First-principles data

| formula | space group | system | method | remark | surface formation energy [J m⁻²] |
|---|---|---|---|---|---|
| CuIn3 | P21/m | (110) surface, 7.1 Å film | optPBE-vdW | doubtful: it includes the strain energy of another functional's geometry | 0.55 |
| titanium cobalt germanide (TiCoGe) | P6$_3$mc | (10-10) surface plane, 10.3 Å thick film | DFT-HSE06 | doubtful: it includes the strain energy of another functional's geometry | 2.52 |